Simulation summary

Task: estimate the HSE06 on r²SCAN+rVV10 geometries result for a Pca2_1 HfO₂ (001) slab in vacuum (6 cation layers) (polar along c, added OH⁻/H⁺ ion pairs at 1 per 26 Å² cell, anion on the positive face and cation on the negative) (remark: not checked against measurements; sensitive to the arrangement of H; the k-mesh can miss a band edge).
Answer: electron affinity from the bulk CBM at the positive polar surface 1.50 eV and EA (bulk band edge, negative polar face) 1.33 eV

Q: What does one-shot HSE06 on r²SCAN+rVV10 orbitals and geometries give for a Pca2_1 Hf₀.₅Zr₀.₅O₂ (111) slab in vacuum (5 cation layers) (peroxide-forming O adatoms at a coverage of 4 per 45 Å² on each side, polar axis along [001], Hf and Zr on alternating planes) (remark: not checked against measurements; the k-mesh can miss a band edge)?
A: The electron affinity from the bulk CBM at the positive polar surface is 2.44 eV and the EA (bulk band edge, negative polar face) is 3.55 eV.

Task: estimate the HSE06 on r²SCAN+rVV10 geometries result for an unsupported (010) nanosheet comprising 5 cationic layers of orthorhombic Pbcn-ZrO₂ (indexing cell: 5.0 × 5.6 × 5.2 Å, adsorbates: none) (remark: not checked against measurements; the Pbcn crystal isn't quite a minimum; it may have no barrier to the lower form; only metastable; the k-mesh can miss a band edge).
Answer: electron affinity from the bulk band edge for the surface with the higher vacuum level -0.39 eV and E_ea relative to the bulk conduction-band edge (face with the lower vacuum energy) -0.42 eV

Task: estimate the one-shot HSE06 on r²SCAN+rVV10 orbitals and geometries result for the 3-cation-layer unsupported (101) slab of anatase TiO₂ (space group I41/amd) (clean surface) (remark: not checked against measurements; one-shot gaps come out too wide in this compound; the k-mesh can miss a band edge).
Answer: electron affinity E_vac − E_C (bulk E_C, avg. of both faces) 4.40 eV